First-principles data

formula & symmetry & case & functional & work function [eV] \\
\hline
Sc3S2 & R-3m & (11-20) surface, 7.1 Å film & HISS & 2.99 \\
TaWVC$_3$ & P3m1 & (11-20) face, film 6.1 angstroms in thickness & HISS+SOC & 4.52 \\
TaTi$_2$Ge & P4/mmm & (110) face, film 4.7 angstroms in thickness & HSE06 & 4.59 \\
Ag$_3$Zr$_2$ & I4/mmm & (110) face, film 9.5 angstroms in thickness & HSE03 & 3.99 \\